Compound & Case & Method & Remark & Result \\
\hline
CoSi$_2$(111) without adsorbates, its outer trilayer consisting of one Co plane between two Si planes & surface Si atom (bonded to 3 Co and 2 Si, and to F of the adsorbate; level with the adsorbate-free surface's top heavy atom; one of 2 alike) beside intact adsorbed TiF4, coverage 0.91 per nm² & r2SCAN on r2SCAN+rVV10 geometries & - & atoms-in-molecules (AIM) charge on Si in the ground state 1.00 e; q$_{Bader}$(Si) with the core hole (hole charge included) 0.15 e \\
reaction PbCl$_4$(g) → PbCl$_3$(g) + Cl(g) & - & CCSD(T)//ωB97X-D3(BJ) & not checked against measurements & energy required to break the bond at T = 0 K 2.58 eV \\